DFT results

HISS predicts that tetragonal Cu$_3$Ga$_4$GeSr$_2$ [#115] has a density of states within about 0.4 eV of the Fermi energy of 0.313 states/eV per atom. HSE predicts that Zr-site Ti ($\mathrm{Ti_{Zr}}$) (6-fold site) in monoclinic FeSb$_5$Zr$_{10}$ [#5] (1 in 20) has a density of states within about 0.4 eV of the Fermi energy of 0.523 states/eV per atom and a largest local magnetic moment (spin contribution) of 3.179 μB. r²SCAN predicts that Y substituting for Hf in Hf2ZrNi [P4/mmm] (1 in 16) has a density of states within about 0.4 eV of the Fermi energy of 0.944 states/eV per atom. r2SCAN+D3(BJ)-ATM+SOC predicts that CaTi2O4 [Cmcm] has a density of states within about 0.4 eV of the Fermi energy of 0.416 states/eV per atom. r²SCAN predicts that monoclinic Al$_2$Co$_2$TaTi [#6] has a density of states within about 0.4 eV of the Fermi energy of 0.614 states/eV per atom. r²SCAN gives W-site Sb ($\mathrm{Sb_{W}}$) in hexagonal CN$_3$NbW$_3$ [#187] (1 in 9) a density of states within about 0.4 eV of the Fermi energy of 0.332 states/eV per atom. GGA-PBEsol predicts that Mn2Fe3Co4Ni3 [Cm] (remark: doubtful) has a density of states within about 0.4 eV of the Fermi energy of 1.370 states/eV per atom, a spin polarization ratio near the Fermi energy of -10.33 % and a largest local magnetic moment (spin contribution) of 2.262 μB. OFR2 gives Ag-site Zn ($\mathrm{Zn_{Ag}}$) in tetragonal AgCu$_3$ [#123] (12.5% Zn) a density of states within about 0.4 eV of the Fermi energy of 0.278 states/eV per atom. r2SCAN+D3(BJ) predicts that a neutral C vacancy ($\mathrm{Vac_{C}}$) (next to 6 V) in trigonal CInTiV [#164] (32-atom cell) has a density of states within about 0.4 eV of the Fermi energy of 0.475 states/eV per atom. r²SCAN predicts that Si-site As ($\mathrm{As_{Si}}$) (site 3 of 5) in monoclinic Ge$_3$Nb$_4$Si$_5$Ti$_4$ [#6] (1 in 10) has a density of states within about 0.4 eV of the Fermi energy of 0.510 states/eV per atom. SCAN+rVV10 predicts that hexagonal MgSc$_6$Sn [#187] has a density of states within about 0.4 eV of the Fermi energy of 1.337 states/eV per atom. rSCAN gives VNbO4 [P-421m] a density of states within about 0.4 eV of the Fermi energy of 0.195 states/eV per atom, a spin polarization ratio near the Fermi energy of 99.41 % and a largest local magnetic moment (spin contribution) of 1.797 μB.